* Ni<sub>2</sub>InPb<sub>2</sub>Bi<sub>4</sub> (Pmn2<sub>1</sub>, no. 31): DFT-r2SCAN G 5 GPa, Young's modulus (Y) 15 GPa
* Ra<sub>2</sub>OsO<sub>6</sub> (Fm-3m, no. 225): DFT-r2SCAN G 24 GPa, Young's modulus (Y) 64 GPa
* BaUSiO<sub>6</sub> (P4<sub>2</sub>/m, no. 84): DFT-r2SCAN G 24 GPa, Young's modulus (Y) 65 GPa
* LaNiSn3 (Cmmm): DFT-r2SCAN G 47 GPa, Young's modulus (Y) 118 GPa
* Gd<sub>2</sub>NH<sub>3</sub> (I-42d, no. 122): DFT-r2SCAN G 53 GPa, Young's modulus (Y) 130 GPa
* alpha-AgVO3 (C2/c): DFT-r2SCAN G 10 GPa, Young's modulus (Y) 27 GPa
* AsPSe<sub>3</sub> (P2<sub>1</sub>/c, no. 14): r2SCAN+rVV10 G 12 GPa, Young's modulus (Y) 31 GPa
* rhenium triboride (P-6m2, no. 187): DFT-PBEsol G 243 GPa, Young's modulus (Y) 588 GPa
* MgTiSi<sub>2</sub>Te<sub>6</sub> (R3, no. 146): DFT-r2SCAN G 12 GPa, Young's modulus (Y) 31 GPa
* Ba5Pt2In (I4/mcm): DFT-r2SCAN G 10 GPa, Young's modulus (Y) 27 GPa
* Tl<sub>3</sub>CdBr<sub>2</sub>Cl<sub>3</sub> (C2/m, no. 12): r2SCAN+rVV10 G 8 GPa, Young's modulus (Y) 23 GPa
* NaLiMgSnSe<sub>4</sub> (P2<sub>1</sub>, no. 4): r2SCAN+rVV10 G 10 GPa, Young's modulus (Y) 27 GPa
* Co<sub>2</sub>Zr<sub>9</sub>S<sub>6</sub> (P-62m, no. 189): DFT-r2SCAN G 48 GPa, Young's modulus (Y) 120 GPa
* Heusler SnPd2Ho: DFT-r2SCAN G 27 GPa, Young's modulus (Y) 75 GPa
* Hf8N (P-3m1): DFT-r2SCAN G 77 GPa, Young's modulus (Y) 192 GPa
* Ba<sub>3</sub>W<sub>2</sub>O<sub>9</sub> (R-3c, no. 167): DFT-r2SCAN G 26 GPa, Young's modulus (Y) 69 GPa
* Ta<sub>8</sub>MoN<sub>9</sub> (R3m, no. 160): DFT-r2SCAN G 257 GPa, Young's modulus (Y) 622 GPa
* SrLa<sub>12</sub>Sn<sub>2</sub>TcO<sub>24</sub> (R3, no. 146): DFT-r2SCAN G 37 GPa, Young's modulus (Y) 100 GPa
* In4Nb7Mo5O24 (P21/m): DFT-r2SCAN G 39 GPa, Young's modulus (Y) 102 GPa
* LiPtRhO4 (P4122): DFT-r2SCAN G 55 GPa, Young's modulus (Y) 144 GPa
* Ca<sub>2</sub>LaAl<sub>3</sub>Sn<sub>2</sub>O<sub>12</sub> (I4<sub>1</sub>/acd, no. 142): r2SCAN+rVV10 G 80 GPa, Young's modulus (Y) 203 GPa
* Na<sub>5</sub>Li(C<sub>2</sub>O<sub>4</sub>)<sub>3</sub> (P-1, no. 2): r2SCAN+rVV10 G 21 GPa, Young's modulus (Y) 55 GPa
* CsTa3SnSb2 (C2/m): r2SCAN+rVV10 G 27 GPa, Young's modulus (Y) 67 GPa
* BaMg<sub>3</sub>Ga<sub>2</sub>Ge<sub>2</sub>O<sub>10</sub>Cl<sub>2</sub> (C2, no. 5): DFT-r2SCAN G 25 GPa, Young's modulus (Y) 67 GPa
* Hf<sub>9</sub>Pd<sub>4</sub>Au (P4/mmm, no. 123): DFT-r2SCAN G 53 GPa, Young's modulus (Y) 141 GPa
* Sc3Hf2B4N3 (P3m1): DFT-r2SCAN G 200 GPa, Young's modulus (Y) 465 GPa
* Ge34Sb5 (P-1): r2SCAN+rVV10 G 39 GPa, Young's modulus (Y) 96 GPa
* LuSn2NbO6 (R3): DFT-r2SCAN G 19 GPa, Young's modulus (Y) 47 GPa
* Gd<sub>8</sub>Lu<sub>4</sub>Al<sub>17</sub>Si<sub>3</sub>O<sub>45</sub>N<sub>3</sub> (P1, no. 1): DFT-r2SCAN G 112 GPa, Young's modulus (Y) 280 GPa
* BaMgCdTe<sub>3</sub> (Cmcm, no. 63): DFT-r2SCAN G 9 GPa, Young's modulus (Y) 25 GPa
* NiV<sub>11</sub>O<sub>18</sub> (P1, no. 1): DFT-r2SCAN G 74 GPa, Young's modulus (Y) 199 GPa
* TiFe<sub>3</sub>Co<sub>8</sub>Si<sub>4</sub> (Pm-3m, no. 221): DFT-r2SCAN G 122 GPa, Young's modulus (Y) 310 GPa